Computed values

[r2SCAN+rVV10] Cs4LaPm3Se8 (R-3m, #166): Pm–Se nearest-neighbor distance = 2.96 Å, La–Se nearest-neighbor distance = 3.01 Å, Cs–Se nearest-neighbor distance = 3.56 Å